{"formula": "SrGa2As2O7", "sg": "R32", "xc": "derived from HSE06 and from an estimate of the branch point (r²SCAN)", "shifted branch-point energy relative to the conduction band minimum [eV]": -2.766}
{"formula": "ZnIn2GeN4", "sg": "I-42m", "xc": "derived from HSE06 and from an estimate of the branch point (r²SCAN)", "shifted branch-point energy relative to the conduction band minimum [eV]": 0.36}
{"formula": "ordered InSb0.5P0.5", "sg": "I-42d", "xc": "derived from HSE06 and from an estimate of the branch point (r²SCAN+rVV10)", "shifted branch-point energy relative to the conduction band minimum [eV]": -0.391}
{"formula": "GaAl2N3", "sg": "Cm", "xc": "derived from HSE06 and from an estimate of the branch point (r²SCAN+rVV10)", "shifted branch-point energy relative to the conduction band minimum [eV]": -1.827}